DFT results

## 3C-SiC, Be(C) center
DFT-HSE06 results
shortest Be–C bond length, q = +4: 1.82 angstrom
magnitude of the Be displacement from its lattice site for defect charge +4: 1.90 angstrom
shortest Be–C bond length, q = +3: 1.82 angstrom
magnitude of the Be displacement from its lattice site for defect charge +3: 1.90 angstrom
shortest Be–C bond length, q = +2: 1.82 angstrom
magnitude of the Be displacement from its lattice site for defect charge +2: 1.88 angstrom